DFT results

amorphous In-Ga oxide (In:Ga = 1:1), Ga atom (neighbours O at 1.86, 1.87 and 1.87 Å; nearest metal Ga at 2.80 Å; 1.91 Å from the defect) with the most spin in its sphere at an O vacancy (charge +1; the missing O was bonded to 1 In and 2 Ga; nearest metals Ga at 1.9 Å, Ga at 2.0 Å, In at 2.5 Å, In at 2.9 Å and Ga at 3.2 Å)
functional: LAK on r²SCAN geometries
remark: a learned potential made the glass; it may ionize in a larger cell; this form is never the stable one in HSE06
s-orbital spin population in the atom's PAW sphere: 0.070 electrons
p-projected spin density integrated over the atomic PAW sphere: 0.082 electrons
local d spin magnetization in the PAW sphere: 0.014 electrons

amorphous phase of In-Ga-Zn-O with 10:1:1 cation stoichiometry, In atom (neighbours O at 2.03, 2.09, 2.09 and 2.24 Å; nearest metal In at 3.15 Å; 2.23 Å from the defect) at an O vacancy (charge +1; the missing O was bonded to 3 In and 1 Zn; nearest metals In at 2.2 Å, In at 2.2 Å, Zn at 2.7 Å, In at 2.8 Å and Zn at 3.7 Å)
functional: HSE06 on r²SCAN geometries
remark: a learned potential made the glass; this form is never the stable one in HSE06
s-orbital spin population in the atom's PAW sphere: 0.011 electrons
p-projected spin density integrated over the atomic PAW sphere: 0.012 electrons
local d spin magnetization in the PAW sphere: 0.007 electrons

amorphous In-Ga oxide (In:Ga = 1:5), O atom (neighbours Ga at 1.88 Å (which has 3 O), Ga at 1.89 Å (4 O), In at 2.19 Å (5 O); 2.31 Å from the defect) at an O vacancy holding one H (charge 0; as H on metal; the missing O was bonded to 1 In and 3 Ga; nearest metals Ga at 1.9 Å, Ga at 2.1 Å, In at 2.3 Å, Ga at 2.3 Å and In at 3.5 Å)
functional: r²SCAN
remark: a learned potential made the glass; it may ionize in a larger cell; this form is never the stable one in HSE06
s-orbital spin population in the atom's PAW sphere: 0.008 electrons
p-projected spin density integrated over the atomic PAW sphere: 0.040 electrons

amorphous phase of InGaZnO4 (3 K/ps quench), H atom (neighbours Zn at 1.81 Å (which has 4 O), Zn at 1.94 Å (4 O); nearest O at 2.32 and 2.58 Å) with the most spin in its sphere at interstitial H (charge 0; as H on metal; nearest metals Zn at 1.8 Å, Zn at 1.9 Å, Ga at 2.5 Å, Zn at 2.8 Å and Ga at 3.2 Å)
functional: LAK on r²SCAN geometries
remark: a learned potential made the glass; the structure isn't a minimum in HSE06; this form is never the stable one in HSE06
s-orbital spin population in the atom's PAW sphere: 0.200 electrons

amorphous GaZnO_x (Ga/Zn = 1/1), O atom (neighbours Ga at 1.79 Å (which has 4 O), Zn at 1.93 Å (3 O), Zn at 1.96 Å (4 O); 3.35 Å from the defect) at an O vacancy (charge +1; the missing O was bonded to 4 Zn; nearest metals Zn at 1.9 Å, Zn at 1.9 Å, Zn at 2.1 Å, Zn at 2.8 Å and Ga at 3.3 Å)
functional: HSE06 on r²SCAN geometries
remark: a learned potential made the glass; this form is never the stable one in HSE06
s-orbital spin population in the atom's PAW sphere: 0.005 electrons
p-projected spin density integrated over the atomic PAW sphere: 0.048 electrons

amorphous InZnO_x (In/Zn = 1/3), Zn atom (neighbours O at 2.00, 2.04, 2.09, 2.11 and 2.37 Å; H at 1.74 Å; nearest metal Zn at 2.78 Å; 1.74 Å from the defect) at interstitial H (charge 0; as H on metal; nearest metals Zn at 1.7 Å, Zn at 1.8 Å, Zn at 2.8 Å, Zn at 2.9 Å and In at 2.9 Å)
functional: r²SCAN
remark: a learned potential made the glass; the structure isn't a minimum in HSE06; this form is never the stable one in HSE06
s-orbital spin population in the atom's PAW sphere: -0.009 electrons
p-projected spin density integrated over the atomic PAW sphere: 0.007 electrons
local d spin magnetization in the PAW sphere: 0.066 electrons

amorphous InZnO_x (In/Zn = 1/5), Zn atom (neighbours O at 1.90, 1.96 and 1.96 Å; nearest metal Zn at 2.69 Å; 2.03 Å from the defect) at an O vacancy (charge +1; the missing O was bonded to 4 Zn; nearest metals Zn at 1.8 Å, Zn at 1.9 Å, Zn at 2.0 Å, Zn at 2.5 Å and Zn at 3.2 Å)
functional: HSE06 on r²SCAN geometries
remark: a learned potential made the glass; this form is never the stable one in HSE06
s-orbital spin population in the atom's PAW sphere: 0.024 electrons
p-projected spin density integrated over the atomic PAW sphere: 0.030 electrons
local d spin magnetization in the PAW sphere: 0.008 electrons

amorphous InGaO_x (In/Ga = 2/1), In atom (neighbours O at 2.15, 2.17, 2.21, 2.30, 2.42, 2.46 and 2.58 Å; nearest metal In at 3.08 Å; 4.04 Å from the defect) at an O vacancy (charge +1; the missing O was bonded to 4 In; nearest metals In at 1.9 Å, In at 2.1 Å, In at 2.3 Å, In at 2.5 Å and Ga at 3.4 Å)
functional: r²SCAN
remark: a learned potential made the glass; it may ionize in a larger cell; this form is never the stable one in HSE06
s-orbital spin population in the atom's PAW sphere: 0.006 electrons
p-projected spin density integrated over the atomic PAW sphere: 0.000 electrons
local d spin magnetization in the PAW sphere: 0.000 electrons

amorphous phase of In-Ga-Zn-O with 1:2:1 cation stoichiometry, O atom (neighbours Ga at 1.80 Å (which has 3 O), Ga at 1.80 Å (4 O); 2.93 Å from the defect) at an O vacancy (charge +1; the missing O was bonded to 3 Ga; nearest metals Ga at 1.8 Å, Ga at 1.8 Å, Ga at 2.4 Å, Ga at 3.3 Å and Zn at 3.4 Å)
functional: LAK on r²SCAN geometries
remark: a learned potential made the glass; this form is never the stable one in HSE06
s-orbital spin population in the atom's PAW sphere: 0.006 electrons
p-projected spin density integrated over the atomic PAW sphere: 0.105 electrons

amorphous phase of In-Ga-Zn-O with 1:1:2 cation stoichiometry, O atom (neighbours Ga at 1.86 Å (which has 4 O), In at 2.12 Å (5 O), In at 2.13 Å (5 O); 2.89 Å from the defect) at an O vacancy (charge +1; the missing O was bonded to 2 In and 2 Zn; nearest metals Zn at 1.8 Å, In at 2.2 Å, In at 2.5 Å, Zn at 2.6 Å and Ga at 3.3 Å)
functional: r²SCAN
remark: a learned potential made the glass; this form is never the stable one in HSE06
s-orbital spin population in the atom's PAW sphere: 0.009 electrons
p-projected spin density integrated over the atomic PAW sphere: 0.062 electrons

Ga2O3 (amorphous), O atom (neighbours Ga at 1.88 Å (which has 3 O), Ga at 1.90 Å (4 O), Ga at 1.92 Å (5 O); 2.95 Å from the defect) at an O vacancy (charge +1; the missing O was bonded to 4 Ga; nearest metals Ga at 1.8 Å, Ga at 2.2 Å, Ga at 2.2 Å, Ga at 2.3 Å and Ga at 3.4 Å)
functional: r²SCAN
remark: a learned potential made the glass; this form is never the stable one in HSE06
s-orbital spin population in the atom's PAW sphere: 0.005 electrons
p-projected spin density integrated over the atomic PAW sphere: 0.045 electrons

amorphous phase of In-Ga-Zn-O with 2:1:1 cation stoichiometry, O atom (neighbours Zn at 1.92 Å (which has 4 O), Zn at 1.95 Å (4 O), In at 2.20 Å (5 O), In at 2.28 Å (5 O); 2.63 Å from the defect) at an O vacancy holding two H (charge +1; as two H on metals; the missing O was bonded to 1 In, 1 Ga and 2 Zn; nearest metals In at 1.8 Å, Zn at 2.2 Å, Zn at 2.2 Å, Ga at 2.3 Å and Zn at 3.5 Å)
functional: HSE06 on r²SCAN geometries
remark: a learned potential made the glass; the structure isn't a minimum in HSE06; this form is never the stable one in HSE06
s-orbital spin population in the atom's PAW sphere: 0.002 electrons
p-projected spin density integrated over the atomic PAW sphere: 0.061 electrons

amorphous phase of In-Ga-Zn-O with 5:1:6 cation stoichiometry, Zn atom (neighbours O at 1.93, 1.94, 1.96 and 2.03 Å; nearest metal Zn at 2.91 Å; 4.52 Å from the defect) at interstitial H (charge 0; as H on metal; nearest metals Zn at 1.7 Å, In at 2.3 Å, In at 2.5 Å, In at 3.1 Å and Zn at 3.2 Å)
functional: HSE06 on r²SCAN geometries
remark: a learned potential made the glass; the structure isn't a minimum in HSE06; this form is never the stable one in HSE06
s-orbital spin population in the atom's PAW sphere: 0.000 electrons
p-projected spin density integrated over the atomic PAW sphere: 0.001 electrons
local d spin magnetization in the PAW sphere: 0.003 electrons

amorphous GaZnO_x (Ga/Zn = 2/1), O atom (neighbours Ga at 1.89 Å (which has 3 O), Ga at 1.89 Å (4 O), Ga at 1.89 Å (3 O); 2.65 Å from the defect) at an O vacancy holding one H (charge 0; as H on metal; the missing O was bonded to 2 Ga and 1 Zn; nearest metals Zn at 1.9 Å, Ga at 2.0 Å, Ga at 2.5 Å, Ga at 2.7 Å and Ga at 3.2 Å)
functional: r²SCAN
remark: a learned potential made the glass; this form is never the stable one in HSE06
s-orbital spin population in the atom's PAW sphere: 0.008 electrons
p-projected spin density integrated over the atomic PAW sphere: 0.083 electrons

amorphous In-Ga-Zn oxide (In:Ga:Zn = 2:3:1), In atom (neighbours O at 2.06, 2.08, 2.10 and 2.16 Å; nearest metal Ga at 3.19 Å; 4.06 Å from the defect) at an O vacancy (charge +1; the missing O was bonded to 1 In, 1 Ga and 1 Zn; nearest metals Ga at 1.7 Å, Zn at 2.0 Å, In at 2.1 Å, In at 3.2 Å and Zn at 3.5 Å)
functional: HSE06 on r²SCAN geometries
remark: a learned potential made the glass; this form is never the stable one in HSE06
s-orbital spin population in the atom's PAW sphere: 0.007 electrons
p-projected spin density integrated over the atomic PAW sphere: 0.003 electrons
local d spin magnetization in the PAW sphere: 0.000 electrons

amorphous GaZnO_x (Ga/Zn = 1/5), Zn atom (neighbours O at 1.89, 2.00, 2.01 and 2.05 Å; nearest metal Zn at 2.82 Å; 2.89 Å from the defect) at interstitial H (charge 0; as H on metal; nearest metals Zn at 1.8 Å, Zn at 1.8 Å, Zn at 2.7 Å, Zn at 2.9 Å and Zn at 2.9 Å)
functional: LAK on r²SCAN geometries
remark: a learned potential made the glass; this form is never the stable one in HSE06
s-orbital spin population in the atom's PAW sphere: -0.001 electrons
p-projected spin density integrated over the atomic PAW sphere: -0.001 electrons
local d spin magnetization in the PAW sphere: 0.002 electrons

amorphous phase of In-Ga-Zn-O with 3:1:1 cation stoichiometry, In atom (neighbours O at 2.04, 2.06, 2.12 and 2.21 Å; H at 1.89 Å; nearest metal Zn at 3.01 Å; 1.89 Å from the defect) at interstitial H (charge 0; as H on metal; nearest metals Zn at 1.7 Å, In at 1.9 Å, In at 3.4 Å, In at 3.5 Å and Zn at 3.6 Å)
functional: r²SCAN
remark: a learned potential made the glass; the structure isn't a minimum in HSE06; this form is never the stable one in HSE06
s-orbital spin population in the atom's PAW sphere: -0.001 electrons
p-projected spin density integrated over the atomic PAW sphere: 0.010 electrons
local d spin magnetization in the PAW sphere: 0.015 electrons

amorphous phase of In-Ga-Zn-O with 1:4:1 cation stoichiometry, In atom (neighbours O at 2.10, 2.13, 2.14, 2.15 and 2.18 Å; nearest metal Ga at 2.98 Å; 7.6 Å from the defect) at an O vacancy holding one H (charge 0; as H on metal; the missing O was bonded to 1 In, 1 Ga and 2 Zn; nearest metals Zn at 1.7 Å, Zn at 1.9 Å, Ga at 2.2 Å, In at 2.4 Å and Ga at 3.5 Å)
functional: r²SCAN
remark: a learned potential made the glass; this form is never the stable one in HSE06
s-orbital spin population in the atom's PAW sphere: 0.003 electrons
p-projected spin density integrated over the atomic PAW sphere: 0.001 electrons
local d spin magnetization in the PAW sphere: 0.001 electrons

amorphous GaZnO_x (Ga/Zn = 5/1), Ga atom (neighbours O at 1.84, 1.86, 1.88 and 1.88 Å; nearest metal Ga at 3.08 Å; 4.24 Å from the defect) at an O vacancy (charge +1; the missing O was bonded to 3 Ga and 1 Zn; nearest metals Ga at 1.7 Å, Ga at 2.1 Å, Ga at 2.1 Å, Zn at 2.7 Å and Ga at 3.5 Å)
functional: r²SCAN
remark: a learned potential made the glass; this form is never the stable one in HSE06
s-orbital spin population in the atom's PAW sphere: 0.004 electrons
p-projected spin density integrated over the atomic PAW sphere: 0.003 electrons
local d spin magnetization in the PAW sphere: 0.001 electrons

amorphous GaZnO_x (Ga/Zn = 1/2), O atom (neighbours Zn at 1.93 Å (which has 3 O), Zn at 1.93 Å (4 O), Zn at 1.99 Å (4 O), Zn at 2.27 Å (4 O); 2.51 Å from the defect) at interstitial H (charge 0; as H on metal; nearest metals Zn at 1.7 Å, Zn at 1.9 Å, Ga at 2.9 Å, Zn at 3.6 Å and Ga at 3.7 Å)
functional: LAK on r²SCAN geometries
remark: a learned potential made the glass; the structure isn't a minimum in HSE06; this form is never the stable one in HSE06
s-orbital spin population in the atom's PAW sphere: 0.004 electrons
p-projected spin density integrated over the atomic PAW sphere: 0.114 electrons

amorphous phase of In-Ga-Zn-O with 5:1:3 cation stoichiometry, O atom (neighbours Zn at 2.03 Å (which has 4 O), Zn at 2.06 Å (4 O), In at 2.24 Å (5 O), In at 2.26 Å (5 O); 2.94 Å from the defect) at an O vacancy (charge +1; the missing O was bonded to 4 In; nearest metals In at 2.0 Å, In at 2.0 Å, In at 2.3 Å, In at 3.6 Å and In at 3.7 Å)
functional: HSE06 on r²SCAN geometries
remark: a learned potential made the glass; it may ionize in a larger cell; this form is never the stable one in HSE06
s-orbital spin population in the atom's PAW sphere: 0.004 electrons
p-projected spin density integrated over the atomic PAW sphere: 0.034 electrons

amorphous phase of In-Ga-Zn-O with 2:1:3 cation stoichiometry, Zn atom (neighbours O at 1.89, 1.96 and 1.99 Å; nearest metal In at 2.78 Å; 1.56 Å from the defect) at an O vacancy (charge +1; the missing O was bonded to 1 In and 2 Zn; nearest metals Zn at 1.6 Å, In at 2.0 Å, Zn at 2.5 Å, Zn at 3.3 Å and Zn at 3.4 Å)
functional: LAK on r²SCAN geometries
remark: a learned potential made the glass; the structure isn't a minimum in HSE06; it may ionize in a larger cell; this form is never the stable one in HSE06
s-orbital spin population in the atom's PAW sphere: 0.014 electrons
p-projected spin density integrated over the atomic PAW sphere: 0.024 electrons
local d spin magnetization in the PAW sphere: 0.018 electrons

amorphous InGaO_x (In/Ga = 1/2), O atom (neighbours Ga at 1.83 Å (which has 4 O), Ga at 1.87 Å (3 O), Ga at 1.92 Å (4 O); 3.03 Å from the defect) at an O vacancy (charge +1; the missing O was bonded to 2 In and 2 Ga; nearest metals Ga at 1.8 Å, In at 2.1 Å, In at 2.2 Å, Ga at 2.5 Å and Ga at 3.8 Å)
functional: r²SCAN
remark: a learned potential made the glass; this form is never the stable one in HSE06
s-orbital spin population in the atom's PAW sphere: 0.004 electrons
p-projected spin density integrated over the atomic PAW sphere: 0.073 electrons

amorphous In-Zn oxide (In:Zn = 5:1), In atom (neighbours O at 2.01, 2.10, 2.18, 2.22 and 2.22 Å; nearest metal Zn at 2.99 Å; 5.12 Å from the defect) at an O vacancy (charge +1; the missing O was bonded to 3 In; nearest metals In at 2.3 Å, In at 2.4 Å, In at 2.8 Å, In at 3.0 Å and In at 3.2 Å)
functional: r²SCAN
remark: a learned potential made the glass; it may ionize in a larger cell; this form is never the stable one in HSE06
s-orbital spin population in the atom's PAW sphere: 0.003 electrons
p-projected spin density integrated over the atomic PAW sphere: 0.001 electrons
local d spin magnetization in the PAW sphere: 0.000 electrons